Computed values

With RPBE//rev-vdW-DF2, we obtain for CH2CHCH on the (100) surface of iridium (remark: the same calculation in rev-vdW-DF2 missed its lab check) a reaction energy of formation from gaseous CH4 and gaseous H2 of 2.78 eV.
With HISS, we obtain for Sn on Si's site near the interface of SiO2 on Si0.75Ge0.25(001) strained to Si (1.1 Å into the amorphous SiO2 from interface 1, at a site bonded to 4 O) (remark: one site in one model; one charge is only metastable; the same calculation in HSE06 missed its lab check) a Fermi level position above the Si0.75Ge0.25 VBM where the stable charge state changes between 0 and -1 of 2.15 eV and a Fermi level position above the Si0.75Ge0.25 VBM where the stable charge state changes between 0 and -2 of 1.58 eV.
Calculations on Cu on Si's site near the interface of pseudomorphic Si0.75Ge0.25 on Si(001) (2.0 Å into the Si from interface 1, at a site bonded to 4 Si) with HISS (remark: one site in one model) yield a Fermi level position above the Si0.75Ge0.25 VBM where the stable charge state changes between 0 and -1 of 0.37 eV and a Fermi level position above the Si0.75Ge0.25 VBM where the stable charge state changes between -1 and -2 of 0.82 eV.
Calculations on a bilayer of GaSe-type In2SSe (S-In-In-Se from the bottom) on InSe in AbbA AccA stacking (sites lettered from the bottom, anions in capitals, strained to a common lattice) with DFT-LDA (remark: not checked against measurements) yield a total energy relative to AbbA BaaB stacking of 76.60 meV per unit cell, a van der Waals gap (distance between facing atomic planes) of 3.668 Å and an out-of-plane potential difference (top minus bottom, in vacuum) of 214.5 mV.
Calculations on a Ga atom (neighbours O at 1.85, 1.88 and 1.92 Å; H at 1.59 Å; nearest metal Ga at 3.16 Å; 1.59 Å from the defect) at an O vacancy holding one H (charge +1; as H on metal; the missing O was bonded to 2 Ga and 1 Zn; nearest metals Ga at 1.6 Å, Zn at 2.4 Å, Ga at 2.4 Å, Ga at 3.1 Å and Ga at 3.1 Å) in amorphous Ga-Zn oxide (Ga:Zn = 2:1) with LAK on r2SCAN geometries (remark: such values missed their lab check; a learned potential made the glass) yield a ⁷¹Ga quadrupole coupling constant (C_Q) of 18.6 MHz and an asymmetry parameter of the nuclear quadrupole interaction of 0.88.
With r2SCAN meta-GGA, we obtain for a complex of a vanadium-for-Si substitution and a S-for-C substitution in 4H-SiC (P63mc) (4H polytype, charge +1, C3v symmetry, atom: the defect's S, with 3 Si and 1 V as neighbours) a maximum eigenvalue of the atom's 3×3 on-site Hessian block (all other atoms frozen) of 19.5 eV/Å², an on-site force constant along the intermediate principal axis (all other atoms fixed) of 19.4 eV/Å² and an on-site IFC (softest axis, other atoms fixed) of 18.2 eV/Å².
Calculations on V_Si near the interface of SiO2 on the 4H polytype of SiC, (1-100) face (2.1 Å into the 4H-SiC from interface 2, at a site bonded to 4 C) with r2SCAN meta-GGA (remark: one site in one model; a metastable level in HSE06; the same calculation in HSE06 missed its lab check) yield a thermodynamic charge-state transition energy (-1/-2) measured from the valence band top of 4H-SiC of 2.27 eV.
With r2SCAN+rVV10, we obtain for wurtzite GaN with Sr on 4.17% of the cation sites and Zr on 4.17% of the cation sites (stress-free, one quasi-random Ga44Sr2Zr2N48 cell, uniform polarization reversal through the layered hexagonal structure) (remark: this method missed its lab check; real films switch at far lower fields) an E_c,int from the path's maximum slope, forward direction of 36.8 MV/cm and a backward intrinsic coercive field (maximum-slope estimate from the switching path) of 35.6 MV/cm.
Calculations on the recoil ejection of CuS from the surface of initially bare Cu(111), then modified (added S: 1.5 per nm²) (kick along the outward normal to the group CuS as a whole with ligands that it shared with its neighbours, which has 9 Cu-Cu and 2 S-Cu bonds to the surface and whose Cu lies 1.60 Å below the highest atom, 0.66 nm² cell at 0 K) with RPBE on r2SCAN geometries (remark: the same calculation in r2SCAN missed its lab check on differences between elements' cohesive energies) yield a rigid separation energy of neutral CuS from the surface (no atoms relaxed) of 4.62 eV.
Calculations on a Cl atom (bonded to Hf, and to Ti of the surface; one of 3 alike) of intact adsorbed HfCl4 on hydroxylated anatase TiO2(001) slab with 4.7 terminally bound OH per nm² of surface (coverage 0.78 per nm²) with HSE06 ΔSCF on r2SCAN+rVV10 geometries (remark: not checked against measurements; the real surface's full reconstruction is left out) yield a ΔBE(Cl 2p3/2) vs. Cl bonded to Hf in HfCl4(g) of -1.80 eV.
Calculations on vanadium (V, which isn't a vacancy) on B's site in cubic BAs (F-43m) with HSE06 hybrid DFT (remark: this method missed its lab check on levels) yield a PL FWHM (300 K, hole capture, initial charge -1) of 0.19 eV.
With HSE06 on r2SCAN geometries, we obtain for interstitial O at the 90° Shockley partial in C (Fd-3m) (Burgers vector 1/6⟨112⟩, line along ⟨110⟩, glide plane (111), core structure: glide set, with the double-period reconstruction, one defect per 10.1 Å of line) (remark: not checked against measurements) an equilibrium charge state q at the dislocation core for E_F = E_VBM + E_g/2 of 0.00 e and a most stable charge state in the bulk with the Fermi level at mid-gap of 0.00 e.